1. wurtzite AlN (P63mc), Si_Al–O_N center, charge -1, spin 1/2, about Cs symmetry, nucleus: N with 4 Al at 1.88 to 1.90 Å, 3.62 Å from the atom with the most spin, mean of 2 alike: DD-PBE0 on HSE06 geometries ¹⁴N isotropic hyperfine coupling constant 17.8 MHz, ¹⁴N anisotropic hyperfine constant b (A∥ = a + 2b) 1.23 MHz, ¹⁴N nuclear quadrupole coupling constant -0.20 MHz, spin density integrated over the atom's Voronoi cell 0.033 electrons
2. c-BN, H_i–Mg_B center, charge +1, spin 1/2, about Cs symmetry, nucleus: N with 4 B at 1.55 to 1.57 Å, 2.36 Å from the atom with the most spin: DD-PBE0 on HSE06 geometries (remark: probably depends on the cell's size) ¹⁴N isotropic hyperfine coupling constant 3.64 MHz, ¹⁴N anisotropic hyperfine constant b (A∥ = a + 2b) 3.79 MHz, ¹⁴N nuclear quadrupole coupling constant 0.51 MHz, spin density integrated over the atom's Voronoi cell 0.059 electrons